Simulation summary

Q: What does RPBE//rev-vdW-DF2 give for decomposition of adsorbed Mo(CO)(NO) to adsorbed Mo(CO) and adsorbed NO on the Mo(110) surface (remark: the saddle has no imaginary mode on a rigid slab; an earlier saddle may be higher)?
A: The activation barrier relative to the adsorbed reactant is 0.70 eV.